When the 193Ir Mössbauer spectrum of Hf4IrAu (space group P4/mmm) is calculated with r2SCAN, the Ir isomer shift relative to Ir metal is 1.36 mm/s.
When Ir-193 Moessbauer spectrometry of NaBa3IrO6 (space group R-3c) is calculated with r2SCAN, the Ir isomer shift relative to Ir metal is -0.04 mm/s.
We ran r2SCAN on Ir-193 Moessbauer spectrometry of LaRhIr2 (space group R-3m) and found that its Ir isomer shift relative to Ir metal is 1.27 mm/s.
We ran r2SCAN on the 193Ir Mössbauer spectrum of BaIr4In2Ge4 (space group I-42m) and found that its Ir isomer shift relative to Ir metal is -0.39 mm/s.